| Formula | Symmetry | System | Functional | Remark | Result |
|---|---|---|---|---|---|
| Tm2O2Te | I4/mmm | (001) surface | r²SCAN | 4f levels left out | IP 6.1 eV |
| YTiSbO6 | #149 | - | r²SCAN+rVV10, without spin-orbit coupling, over all directions | - | electron effective mass m* 1.16 m_0 |
| K3Sr16Sm5SbAsS22 | #8 | - | r²SCAN+rVV10 | - | enthalpy of formation -2.3 eV per atom |
| Sr2Sc5O9 | #12 | - | r²SCAN | - | enthalpy of formation -3.6 eV per atom |
| Sc2PtGe | #11 | - | r²SCAN | - | total magnetic moment per atom 0.0 μB/atom |
| Ni2Pd4Pt3 (001) | #139 | - | r²SCAN | - | specific surface energy 1.7 J m⁻² |
| ZrTl | #63 | - | r²SCAN | - | E_hull (compound itself excluded from the hull) 112 meV/atom; Fermi-level density of states 0.79 per eV per atom |
| CaY4N4 | #10 | - | r²SCAN | - | mass per unit volume 4.96 g/cm³; E_hull (compound itself excluded from the hull) 101 meV/atom; cohesion energy 5.83 eV per atom; Fermi-level density of states 0.16 per eV per atom |